Relaxed structures from a DFT study of the etch step *OH + *OH → *O + H2O(g) (H2O forming from OH and a neighbouring OH; once the site has reacted with 2 HF) on bare amorphous InGaZnO4

They can include metastable forms and reference structures, such as a clean host or a free molecule. Learned potentials proposed many of the starting structures, and made any amorphous part.

A slab (F2Ga12H6In12O50Zn12), relaxed in r2SCAN+rVV10 with the first 49 atoms held:
94
Lattice="10.829 0 0 0.3179 10.7511 0 0 0 25" pbc="T T F"
H 6.159 1.301 6.038
H 9.985 6.903 6
O 6.706 1.677 6.732
H 1.832 8.44 6.737
O 10.09 6.826 6.95
O 8.868 9.608 7.05
H 6.772 5.285 7.134
O 2.513 8.651 7.381
H 3.297 10.146 7.561
Zn 3.717 7.121 7.902
Zn 6.086 3.032 8.03
O 6.423 4.947 7.963
O 2.601 5.678 8.016
In 7.698 0.346 8.124
Zn 0.766 6.134 8.088
Ga 9.493 8.29 8.071
O 3.888 10.652 8.162
O 5.386 7.717 8.442
O 4.489 2.702 9.114
O 0.259 7.92 9.051
O 1.716 3.176 9.243
Zn 1.709 9.127 9.236
Ga 4.83 9.322 9.173
O 7.258 2.042 9.269
In 2.622 1.39 9.402
H 9.552 5.044 9.396
O 10.501 5.272 9.447
O 8.415 7.617 9.45
O 6.345 10.305 9.376
In 3.377 4.463 9.578
In 6.727 6.307 9.645
O 9.246 10.39 9.787
O 0.994 0.127 9.881
O 3.435 8.628 10.243
In 5.629 1.426 10.6
O 8.09 4.944 10.619
O 4.987 5.459 10.582
Ga 10.218 0.599 10.681
O 9.913 2.411 10.734
Zn 8.079 2.971 10.749
In 10.23 7.105 10.838
In 7.68 9.351 10.783
In 0.573 3.853 10.89
O 3.678 0.929 11.12
O 2.184 5.177 11.183
Zn 4.381 7.154 11.381
O 6.286 7.765 11.385
O 6.467 2.804 11.964
Zn 2.419 8.978 11.968
O 0.591 8.513 11.821
O 6.548 0.071 11.979
O 10.406 5.555 12.207
Zn 5.681 4.567 12.288
O 8.803 8.323 12.294
O 1.484 2.394 12.382
Ga 8.685 4.993 12.42
O 10.014 0.37 12.551
Ga 2.891 1.235 12.778
O 3.24 7.351 12.919
Ga 10.273 9.343 12.981
O 7.148 5.665 13.157
Ga 7.148 7.506 13.153
O 8.963 3.389 13.302
In 2.351 5.377 13.285
O 2.85 10.236 13.316
O 4.23 4.528 13.547
In 6.307 1.296 13.573
In 10.696 2.146 13.719
O 4.275 1.708 13.898
O 5.902 8.455 14.273
Zn 3.999 8.587 14.276
O 0.859 4.26 14.506
O 8.264 7.695 14.788
O 10.79 9.327 14.753
O 6.448 3.014 14.929
Ga 4.594 3.314 14.869
Ga 8.194 3.336 14.986
Zn 1.82 10.279 15.043
O 7.015 0.148 15.109
O 1.231 1.366 15.133
F 2.634 5.992 15.37
Ga 7.219 9.129 15.392
O 9.342 2.018 15.523
F 8.912 4.896 15.748
Ga 9.729 8.182 15.772
O 2.93 8.953 15.85
Ga 10.821 5.057 15.974
Zn 8.718 0.38 16.061
Zn 1.817 7.555 16.093
In 1.854 2.979 16.245
O 10.894 6.881 16.295
O 3.801 3.258 16.451
O 8.68 9.376 16.743
O 0.51 4.022 17.321

A slab (F2Ga12H6In12O50Zn12), relaxed in r2SCAN+rVV10 with the first 49 atoms held:
94
Lattice="10.829 0 0 0.3179 10.7511 0 0 0 25" pbc="T T F"
H 6.159 1.301 6.038
H 9.985 6.903 6
O 6.706 1.677 6.732
H 1.831 8.44 6.737
O 10.09 6.826 6.95
O 8.868 9.608 7.05
H 6.772 5.285 7.134
O 2.513 8.651 7.381
H 3.297 10.146 7.561
Zn 3.717 7.121 7.902
Zn 6.086 3.032 8.03
O 6.423 4.947 7.963
O 2.601 5.678 8.016
In 7.698 0.346 8.124
Zn 0.766 6.134 8.088
Ga 9.493 8.29 8.071
O 3.888 10.652 8.162
O 5.386 7.717 8.442
O 4.489 2.702 9.114
O 0.259 7.92 9.051
O 1.716 3.176 9.243
Zn 1.709 9.127 9.236
Ga 4.83 9.322 9.173
O 7.258 2.042 9.269
In 2.622 1.39 9.402
H 9.552 5.044 9.396
O 10.501 5.272 9.447
O 6.345 10.305 9.376
O 8.415 7.617 9.45
In 3.377 4.463 9.578
In 6.727 6.307 9.645
O 9.246 10.389 9.787
O 0.994 0.127 9.881
O 3.435 8.629 10.243
In 5.629 1.426 10.6
O 8.09 4.944 10.619
O 4.987 5.459 10.582
Ga 10.218 0.599 10.681
O 9.913 2.411 10.734
Zn 8.079 2.971 10.749
In 10.23 7.105 10.838
In 7.68 9.351 10.783
In 0.573 3.853 10.89
O 3.678 0.929 11.12
O 2.184 5.177 11.183
Zn 4.381 7.154 11.381
O 6.287 7.765 11.385
O 6.467 2.804 11.964
Zn 2.419 8.977 11.968
O 0.603 8.486 11.836
O 6.549 0.073 11.995
O 10.415 5.547 12.211
Zn 5.701 4.571 12.269
O 8.814 8.298 12.26
O 1.446 2.389 12.428
Ga 8.692 4.977 12.433
O 9.976 0.317 12.532
Ga 2.893 1.253 12.775
O 3.252 7.38 12.916
Ga 10.266 9.294 12.993
O 7.151 5.665 13.142
Ga 7.156 7.497 13.15
O 8.935 3.361 13.287
In 2.38 5.429 13.267
O 2.838 10.257 13.314
O 4.242 4.551 13.524
In 6.326 1.314 13.592
In 10.581 2.055 13.679
O 4.259 1.748 13.917
O 5.902 8.413 14.282
Zn 4.011 8.605 14.288
O 0.89 4.321 14.538
O 8.308 7.762 14.737
O 10.811 9.312 14.753
O 6.477 3.008 14.918
Ga 4.671 3.37 14.858
Zn 1.808 10.285 15.034
Ga 8.221 3.463 15.058
O 6.908 0.143 15.174
O 1.135 1.369 15.157
F 2.705 6.038 15.342
Ga 7.206 9.116 15.397
O 9.285 1.982 15.475
O 8.857 4.943 15.829
Ga 10.611 5.134 15.811
Ga 9.74 8.188 15.799
In 1.933 3.043 15.937
O 2.941 8.983 15.852
Zn 8.639 0.39 16.078
Zn 1.843 7.567 16.087
O 10.934 6.897 16.318
O 3.799 3.399 16.422
O 8.668 9.371 16.754
F 0.613 4.127 17.199
